PtN<sub>2</sub> (platinum pernitride), (001)-oriented slab, about 12 Å thick, with As for the outermost N
functional: DFT-r2SCAN
electron affinity: 4.5 eV